Within rev-vdW-DF2 on r2SCAN+rVV10 geometries, the reaction Si-O + H2S → Si-SH + H-O of one molecule with one Si-O bond in organosilicate glass (SiCOH) with CH2 as a quarter of its bridges (modelled as Si32C16O48H32) (at one 1.62 Å bond picked for a low product, with the attacked Si bonded to 4 O, and the leaving O to 2 Si at an angle of 131° to the bond) (remark: barely checked against measurements; the glass is a bond-switching model; probably about 0.2 eV too low, to judge by coupled cluster on molecules) is found to have an E(TS) − E(free molecule) − E(empty glass) of 2.31 eV and an activation barrier ΔE‡ referenced to the molecule's most stable precursor state at the bond of 2.72 eV.
Within rev-vdW-DF2//r2SCAN+rVV10, the etch step (*N)2SiF2 + Cl(g) → (*N)SiClF2 + *N• (Cl• breaking the Si-N back bond, from the Si side; once the site has reacted with 1 HF) on amorphous Si3N4 with 4.3 F and 4.3 NH per nm² (Si site, starting bonds (Å): F 1.58, F 1.58, N 1.73, N 1.74, cell 1.16 nm²) (remark: r2SCAN+rVV10 missed its lab check on barriers; a barrierless path may exist; a higher saddle may lie on the way; a lower path may exist; any barrier to the etchant's arrival is left out; its edge-sharing tetrahedra may be unusually reactive; one patch of a glass that a learned potential made; one site of one small amorphous model; semilocal DFT tends to lower or remove radicals' barriers; the saddle covers only a later part of the step; the surface is metastable, as it has a lower form; without the halogen atom's spin-orbit coupling) is found to have a relative energy of the transition state, with the separated reactants as zero of -0.11 eV.
The reaction Zn-O + H2 → Zn-H + H-O of one molecule with one Zn-O bond in amorphous ZnSnO3 network (lowest-lying among such bonds considered) was studied in PBE0-D3(BJ) on r2SCAN+rVV10 geometries (remark: barely checked against measurements; a learned potential made the glass; probably about 0.2 eV too low, to judge by coupled cluster on molecules; the search is unsure in glasses with a metal; reducing the cations instead may be far more favourable; the molecule may have easier ways to react; includes a lasting rearrangement of the glass), where its E(TS) − E(free molecule) − E(empty glass) equals 0.74 eV.
Within r2SCAN+rVV10, the reaction Si-O + H2S → Si-SH + H-O of one molecule with one Si-O bond in phosphosilicate glass (PSG) with P:Si = 1:8 (Si32P4O74 model) (lowest-lying among such bonds considered) (remark: barely checked against measurements; the glass is a bond-switching model; probably about 0.2 eV too low, to judge by coupled cluster on molecules) is found to have an E(TS) − E(free molecule) − E(empty glass) of 1.02 eV.
The reaction Si-O + HCl → Si-Cl + H-O of one molecule with one Si-O bond in borophosphosilicate glass (Si28B6P4O75, B:P:Si = 3:2:14) (attack on the Si of an SiO4 unit at one 1.61 Å bond chosen for a low saddle point, leaving O shared by 2 Si with a bridging angle of 140°) was studied in r2SCAN+rVV10 (remark: barely checked against measurements; the glass is a bond-switching model; probably about 0.2 eV too low, to judge by coupled cluster on molecules; the highest of 2 saddles; the attacked bond doesn't fully break), where its E(TS) − E(free molecule) − E(empty glass) equals 0.96 eV and its activation barrier ΔE‡ referenced to the molecule's most stable precursor state at the bond equals 0.98 eV.
Within rev-vdW-DF2 on r2SCAN+rVV10 geometries, the reaction Ge-Se + H2 → Ge-H + H-Se of one molecule with one Ge-Se bond in amorphous GeSe network (for a single 2.48 Å bond selected for its low transition-state energy, attacked Ge coordinated by 2 Se and 2 Ge, leaving Se by 2 Ge, Ge–Se–Ge angle 86°) (remark: barely checked against measurements; a learned potential made the glass; probably about 0.2 eV too low, to judge by coupled cluster on molecules) is found to have an E(TS) − E(free molecule) − E(empty glass) of 0.98 eV and an activation barrier ΔE‡ referenced to the molecule's most stable precursor state at the bond of 0.94 eV.
The reaction Nb-O + NH3 → Nb-NH2 + H-O of one molecule with one Nb-O bond in amorphous Nb2O5 network (lowest-lying among such bonds considered) was studied in r2SCAN on r2SCAN+rVV10 geometries (remark: barely checked against measurements; a learned potential made the glass; probably about 0.2 eV too low, to judge by coupled cluster on molecules; the search is unsure in glasses with a metal), where its E(TS) − E(free molecule) − E(empty glass) equals 0.07 eV.
The reaction Si-O + HCl → Si-Cl + H-O of one molecule with one Si-O bond in glassy SiO_x at x = 1.5 (Si44O66 structural model) (at one Si–O bond taken as typical, 1.63 Å long and at 146° to the leaving atom's other bond, attacked Si coordinated to 3 O and 1 Si, leaving O to 2 Si) was studied in rev-vdW-DF2 on r2SCAN+rVV10 geometries (remark: barely checked against measurements; the glass is a bond-switching model; probably about 0.2 eV too low, to judge by coupled cluster on molecules; the attacked bond doesn't fully break), where its E(TS) − E(free molecule) − E(empty glass) equals 1.29 eV and its activation barrier ΔE‡ referenced to the molecule's most stable precursor state at the bond equals 1.02 eV.
The reaction Si-O + H2S → Si-SH + H-O of one molecule with one Si-O bond in amorphous HfSiO4 (at one 1.62 Å bond picked as typical, with the attacked Si bonded to 4 O, and the leaving O to 2 Si at an angle of 138° to the bond) was studied in r2SCAN+rVV10 (remark: barely checked against measurements; a learned potential made the glass; probably about 0.2 eV too low, to judge by coupled cluster on molecules; the search is unsure in glasses with a metal), where its E(TS) − E(free molecule) − E(empty glass) equals 2.50 eV and its activation barrier ΔE‡ referenced to the molecule's most stable precursor state at the bond equals 2.51 eV.
Within RPBE//r2SCAN+rVV10, the reaction CH3(g) + H* → CH4(g) (abstraction by a radical) at a surface N adatom on H-passivated InN(0001) (2×2) surface with N adatoms (1.30 nm² surface cell) (remark: r2SCAN+rVV10 missed its lab check on barriers; a higher saddle may lie on the way; the barrier may be largely the molecule's release from another site) is found to have a ΔE‡ measured from the infinitely separated reactants of 0.31 eV and a barrier for the back reaction of the adsorbed products of 0.41 eV.
The reaction Hf-N + H2 → Hf-H + H-N of one molecule with one Hf-N bond in amorphous Hf2Si2O5N2 network (for a single site chosen for its low-energy transition state, bond length 2.01 Å, the Hf under attack bound to 3 O and 2 N and the departing N to 4 Hf, Hf–N–Hf angles to the bond 96°, 103° and 151°) was studied in rev-vdW-DF2 on r2SCAN+rVV10 geometries (remark: barely checked against measurements; a learned potential made the glass; probably about 0.2 eV too low, to judge by coupled cluster on molecules; the search is unsure in glasses with a metal; the attacked bond doesn't fully break), where its E(TS) − E(free molecule) − E(empty glass) equals 0.57 eV and its activation barrier ΔE‡ referenced to the molecule's most stable precursor state at the bond equals 0.43 eV.
The reaction Mg-O + NH3 → Mg-NH2 + H-O of one molecule with one Mg-O bond in amorphous CaMgSi2O6 network (site picked for a low product: 1.97 Å bond, attacked Mg coordinated by 4 O, leaving O coordinated by 1 Si and 2 Mg at 112°, 125° to the bond) was studied in r2SCAN+rVV10 (remark: barely checked against measurements; a learned potential made the glass; other bonds change too; probably about 0.2 eV too low, to judge by coupled cluster on molecules; the search is unsure in glasses with a metal; the attacked bond doesn't fully break), where its E(TS) − E(free molecule) − E(empty glass) equals 1.00 eV.
Within r2SCAN+rVV10, the reaction Ge-S + HBr → Ge-Br + H-S of one molecule with one Ge-S bond in amorphous GeS2 network (attack on the Ge of an GeS2 unit at one 2.35 Å bond chosen for a low saddle point, leaving S shared by 2 Ge with a bridging angle of 83°) (remark: barely checked against measurements; a learned potential made the glass; probably about 0.2 eV too low, to judge by coupled cluster on molecules) is found to have an E(TS) − E(free molecule) − E(empty glass) of -0.17 eV.
Within r2SCAN+rVV10, the reaction InMe3 → InMe2* + Me* (dissociative adsorption) on bare Cu2O(111) (1.24 nm² cell) (remark: this method missed its lab check on barriers; a lower path may exist; the reference surface relaxed to a lower form; the surface rearranged as it relaxed) is found to have an energy of the activated complex with the isolated reactants taken as zero of -1.65 eV and a reverse barrier of 0.30 eV.
The reaction Si-CH3 + HBr → Si-Br + CH4 of one molecule with one Si-CH3 bond in methyl-terminated OSG (SiCOH) with Me/Si = 1.0 (Si22C22O33H66 cell) (single site chosen for a low-energy product: bond length 1.85 Å, Si under attack with 2 O and 2 C neighbors, departing C with 3 H and 1 Si neighbors and angles to the bond of 111°, 111° and 112°) was studied in rev-vdW-DF2 on r2SCAN+rVV10 geometries (remark: barely checked against measurements; the glass is a bond-switching model; probably about 0.2 eV too low, to judge by coupled cluster on molecules), where its E(TS) − E(free molecule) − E(empty glass) equals 1.10 eV and its activation barrier ΔE‡ referenced to the molecule's most stable precursor state at the bond equals 1.40 eV.
The etch step (*O)SiF3 + HF(g) + H2O(g) → *OH + H2O(g) + SiF4(g) (HF breaking the last Si-O back bond, with H2O as the proton's relay; once the site has reacted with 1 HF) on hydroxylated (0001) surface of α-quartz SiO2 with 9.7 geminal silanol groups nm⁻² (1.44 nm² surface cell) was studied in ωB97M-V//r2SCAN+rVV10 (remark: r2SCAN+rVV10 missed its lab check on barriers; a higher saddle may lie on the way), where its relative energy of the transition state, with the separated reactants as zero equals -0.02 eV.
Within RPBE//r2SCAN+rVV10, the etch step (*Si)2SiI2 + I(g) → (*Si)SiI3 + *Si• (I• breaking the Si-Si back bond; once the site has reacted with 1 HI) on Si(111):H with one H per top Si (1.15 nm² surface cell) (remark: r2SCAN+rVV10 missed its lab check on barriers; a barrierless path may exist; a lower path may exist; its electronic state is in doubt; semilocal DFT tends to lower or remove radicals' barriers; the path was followed in a higher electronic state; without the halogen atom's spin-orbit coupling) is found to have a relative energy of the transition state, with the separated reactants as zero of 0.51 eV.
The reaction Zn-O + H2 → Zn-H + H-O of one molecule with one Zn-O bond in amorphous Zn2SiO4 network (lowest-lying among such bonds considered) was studied in PBE0-D3(BJ) on r2SCAN+rVV10 geometries (remark: barely checked against measurements; a learned potential made the glass; probably about 0.2 eV too low, to judge by coupled cluster on molecules; the search is unsure in glasses with a metal; reducing the cations instead may be far more favourable; the attacked bond doesn't fully break; a higher saddle may lie on the way), where its E(TS) − E(free molecule) − E(empty glass) equals 0.01 eV.
Within r2SCAN on r2SCAN+rVV10 geometries, the reaction B-C + HBr → B-Br + H-C of one molecule with one B-C bond in amorphous SiBCN containing 8 atomic percent hydrogen (modeled as Si28B24N54C8H10) (at one 1.61 Å bond picked for a low transition state and for a low product, with the attacked B bonded to 2 N and 1 C, and the leaving C to 4 B at angles of 109°, 111° and 118° to the bond) (remark: barely checked against measurements; the glass is a bond-switching model; this glass's gap and easiest reactions may be those of defects; probably about 0.2 eV too low, to judge by coupled cluster on molecules) is found to have an E(TS) − E(free molecule) − E(empty glass) of 1.76 eV and an activation barrier ΔE‡ referenced to the molecule's most stable precursor state at the bond of 2.16 eV.
The reaction La-O + H2 → La-H + H-O of one molecule with one La-O bond in amorphous La2Si2O7 network (single representative site, r(La–O) = 2.53 Å, 8 O on the attacked La, 4 La on the leaving O, angles to the bond 93°/103°/111°) was studied in PBE0-D3(BJ) on r2SCAN+rVV10 geometries (remark: barely checked against measurements; a learned potential made the glass; other bonds change too; probably about 0.2 eV too low, to judge by coupled cluster on molecules; the search is unsure in glasses with a metal; counted from a lower form of the glass), where its E(TS) − E(free molecule) − E(empty glass) equals 2.02 eV.
The reaction W-O + H2 → W-H + H-O of one molecule with one W-O bond in amorphous WO3 (at one 1.7 Å bond picked for a low product, with the attacked W bonded to 4 O, and the leaving O to 1 W) was studied in rev-vdW-DF2 on r2SCAN+rVV10 geometries (remark: barely checked against measurements; a learned potential made the glass; its cells are open ones, with large voids; probably about 0.2 eV too low, to judge by coupled cluster on molecules; the search is unsure in glasses with a metal; reducing the cations instead may be far more favourable; the attacked bond doesn't fully break), where its E(TS) − E(free molecule) − E(empty glass) equals 1.36 eV and its activation barrier ΔE‡ referenced to the molecule's most stable precursor state at the bond equals 1.41 eV.
The reaction Se-Se + HCl → Se-Cl + H-Se of one molecule with one Se-Se bond in amorphous GeSe2 network (typical homopolar bond of 2.35 Å, target Se with 1 Se and 1 Ge neighbours, departing Se with 1 Se and 1 Ge neighbours, making 96° with the bond) was studied in PBE0-D3(BJ) on r2SCAN+rVV10 geometries (remark: barely checked against measurements; a learned potential made the glass; other bonds change too; probably about 0.2 eV too low, to judge by coupled cluster on molecules; the highest of 2 saddles; the attacked bond doesn't fully break), where its E(TS) − E(free molecule) − E(empty glass) equals 1.44 eV and its activation barrier ΔE‡ referenced to the molecule's most stable precursor state at the bond equals 1.73 eV.
Within r2SCAN on r2SCAN+rVV10 geometries, the reaction Si-O + CH3OH → Si-OCH3 + H-O of one molecule with one Si-O bond in amorphous SiOCN containing 11 atomic percent hydrogen (modeled as Si40O40N18C10H14) (attack on the Si of an SiO4 unit at one 1.63 Å bond chosen for a low saddle point, leaving O shared by 2 Si with a bridging angle of 156°) (remark: barely checked against measurements; the glass is a bond-switching model; probably about 0.2 eV too low, to judge by coupled cluster on molecules) is found to have an E(TS) − E(free molecule) − E(empty glass) of 0.53 eV and an activation barrier ΔE‡ referenced to the molecule's most stable precursor state at the bond of 0.98 eV.
The reaction Si-O + H2O → Si-OH + H-O of one molecule with one Si-O bond in amorphous TiSi2O6 network (lowest-lying among such bonds considered) was studied in rev-vdW-DF2 on r2SCAN+rVV10 geometries (remark: barely checked against measurements; a learned potential made the glass; probably about 0.2 eV too low, to judge by coupled cluster on molecules; the search is unsure in glasses with a metal; the attacked bond doesn't fully break), where its E(TS) − E(free molecule) − E(empty glass) equals -0.13 eV.